Simulation summary

* V3Mo2 in R-3m, (11-20) surface, 8.5 Å film: r²SCAN+SOC E_vac − EF 4.66 eV
* Fe-Co-Ni compound FeCo2Ni in P3m1: MACE-MPA-0 (machine-learned potential) Voigt–Reuss–Hill shear modulus 69.38 GPa, VRH-averaged elastic modulus E 183.9 GPa, elastic stiffness constant C11 275.9 GPa, elastic stiffness constant C12 144.8 GPa, elastic stiffness constant C13 98.21 GPa, elastic stiffness constant C33 349.7 GPa
* Nb-Pt-Cu compound NbPtCu4 in F-43m, neutral vacancy on the Pt sublattice (V_Pt), 24-atom simulation cell: PBEsol (remark: doubtful: the average over energy may be far from the value at the Fermi level itself, and can even change the other way) N(E) within ~0.4 eV of EF 0.529 states/eV per atom
* barium yttrium nickel oxide (BaY2NiO5) in Immm: r2SCAN (remark: not the ground state) net magnetization 0.22 μ_B/atom
* hafnium tantalum carbide (HfTaC2) in P4/nmm, (001) slab, 9.0 Å thick: r²SCAN+SOC E_vac − EF 3.32 eV
* cobalt molybdenum silicide (Co2MoSi3) in R3m: r2SCAN orientationally averaged effective hole mass (harmonic average) 0.898 mₑ
* ordered Hf0.5Ti0.5W7 in Cmmm: r2SCAN N(E) within ~0.4 eV of EF 0.452 states/eV per atom
* Ag-Cu-Sn compound AgCu8Sn3 in C2, neutral Ag-on-Sn antisite defect (Ag_Sn) (next to 12 Cu), relative to the pure elements, supercell of 48 atoms: r²SCAN+rVV10+SOC (remark: doubtful: it includes the strain energy of another functional's geometry) formation energy E_f 0.25 eV
* post-perovskite magnesium metagermanate in Cmcm, (110) slab, 10.8 Å thick: PBEsol surface energy per unit area 1.65 J m-2
* ruthenium bismuth oxide (Ru2BiO6) in P-31m, neutral Bi self-interstitial (Bi_i), 27-atom simulation cell: optPBE-vdW N(E) within ~0.4 eV of EF 0.663 states/eV per atom
* Sc-Zr-Ni-Al compound ScZrNi4Al2 in P-6m2, Ga-on-Al substitution (Ga_Al), x_Ga = 12.5%: r2SCAN (remark: doubtful: differences from other cells or methods may come from unequal k-meshes, smearings or other settings) N(E) within ~0.4 eV of EF 0.615 states/eV per atom
* hafnia in Pca21: HSE06 unit-cell edge length a 5.244 angstrom, unit-cell edge length b 5.034 angstrom, lattice parameter c 5.061 angstrom
* tantalum tungsten nitride (Ta3W2N5) in P-6m2, neutral vacancy on the Ta sublattice (V_Ta) (site 1 of 2), 40-atom simulation cell: OFR2 N(E) within ~0.4 eV of EF 0.319 states/eV per atom
* strontium nickel copper antimonide (Sr2NiCuSb2) in P-6m2, neutral vacancy on the Ni sublattice (V_Ni), 24-atom simulation cell: PBEsol+DMFT long-time d-shell moment in the paramagnet (maximum over sites) 0.218 Bohr magnetons, largest instantaneous d-shell magnetic moment 0.931 Bohr magnetons
* La-Pd-Pb compound La2Pd2Pb in P4/mbm, Sn-on-Pb substitution (Sn_Pb), 1 in every 6 substituted: HSE06 (remark: doubtful: it includes the strain energy of another functional's geometry) substitution energy E_sub -0.26 eV
* Ti5InBi2 in C2/c, neutral Bi vacancy, 32-atom cell, from the pure elements: r2SCAN formation energy E_f 1.78 eV